Calculated properties

Task: estimate the r2SCAN result for BeIn6Te4 (P6_3mc).
Answer: computed band gap 0.0 eV

Q: What does the Bethe-Salpeter equation (on r²SCAN's bands) give for H2Se4O9 (P-1)?
A: The BSE binding energy of the lowest singlet exciton is 1.381 eV, the energy offset ΔE of the lowest optically bright exciton from the lowest singlet state is 13 meV, the energy of the first non-dark singlet exciton relative to the lowest singlet is 13 meV, the total oscillator strength of the lowest bright exciton is 1.46 per nm³, the oscillator strength f of the lowest-energy bright exciton, maximized over light polarization is 4.4 per nm³ and the singlet–triplet energy gap ΔEST is 649.7 meV.